First-principles data

Task: estimate the SCAN result for the neutral point defect Vac_Si (next to 9 Si, 4 Ti and 1 W) in Ti3WSi8 (C222) (24-atom cell, μi = μi(pure element)) (remark: doubtful: it includes the strain energy of another functional's geometry).
Answer: ΔEf 1.93 eV

Q: What does AM05 give for a neutral Mn interstitial in MnPd5As (P4/mmm) (28-atom cell, from the pure elements) (remark: doubtful: it includes the strain energy of another functional's geometry)?
A: The ΔEf is 0.29 eV.